At the LDA (VWN) level, USbBi [P4/nmm] shows a net spin moment of 0.00 Bohr magnetons per atom. According to r2SCAN+D3(BJ), C16H2Br2F10N4 [P-1] (at p = 2 GPa) (remark: doubtful) has an effective mass of electrons of 4.87 m0. At the GFN1-xTB (tight binding) level, Pt6Se [R-3m] shows a lowest optical-branch frequency at the BZ center (negative for an imaginary mode) of -48.51 cm⁻¹. At the r2SCAN+D4 level, C4H6N4O3S2 [P-1] (-1.5% biaxial strain in the (100) plane) (remark: doubtful) shows a hole effective mass (harmonic mean over directions) of 6.037 m0. According to r2SCAN, ordered In0.6Al0.4As0.4Sb0.6 [R3m] has a unit-cell parameter a of 4.384 Å, a unit-cell parameter c of 54.20 Å, a crystallographic density D_x of 5.045 g/cm^3 and a mean nearest-neighbour distance of 2.662 Å. At the SOGGA11 level, CaMgGe [P-62m] shows a bulk modulus B_0 of 41 GPa. According to HSE06, Pb3CdSSe3 [Imm2] (uniaxial strain ε = +2% along [100]) has a computed E_g^dir of 1.577 eV and a hole effective mass (harmonic mean over directions) of 0.234 m0. According to MACE-MPA-0 (machine-learned potential), MnCoNi2 [Pmmm] has a polycrystalline shear modulus in the Voigt-Reuss-Hill approximation of 94.19 GPa, a Hill-averaged Young's modulus of 238.0 GPa, a Poisson's ratio from the Hill-averaged bulk and shear moduli of 0.263, a polycrystalline P-wave velocity of 5.912 km/s, a transverse sound velocity v_t of the polycrystalline aggregate of 3.351 km/s and a Debye temperature Θ_D from the average sound velocity of 492.3 K. At the optB88-vdW level, CsNa2PO4 [I-42m] (remark: doubtful) shows a hole effective mass (harmonic mean over directions) of 1.964 m0. At the TPSSh level, Ga3AlSe3S [P3m1] shows a photon energy at which the absorption coefficient reaches 10 μm⁻¹ of 3.487 eV, an optical reflectivity at a wavelength of 589 nm of 22.41 %, an index of refraction at 589 nm of 2.798, an absorption index k at 589 nm of 0.008, an index of refraction at 193 nm of 2.251 and an absorption index k at 193 nm of 2.399. At the HSE06 level, Na9NTe3 [Pm-3m] shows a computed band-gap energy of 1.56 eV. According to r2SCAN, CrIr7 [Fm-3m] (remark: doubtful) has a Poisson's ratio from the Hill-averaged bulk and shear moduli of 0.234, a polycrystalline P-wave velocity of 5.574 km/s, a transverse sound velocity v_t of the polycrystalline aggregate of 3.283 km/s and a Debye temperature Θ_D from the average sound velocity of 448.9 K. According to PBEsol, ScHf4Tl5 [P4/mmm] (on the lattice of ScTi4Tl5) (remark: doubtful) has an electronic density of states near the Fermi level (within about 0.2 eV) of 0.686 states/eV per atom. At the MEAM (force field) level, Fe5Co2Ni [R3m] shows a lowest optical-branch frequency at the BZ center (negative for an imaginary mode) of 120.7 cm⁻¹. At the r2SCAN level, NiAs-type zirconium monotelluride shows a formation energy of -0.96 eV per atom. According to PBEsol, La2PdPtGa2N2 [P21/m] has an electronic density of states near the Fermi level (within about 0.4 eV) of 0.344 states/eV per atom.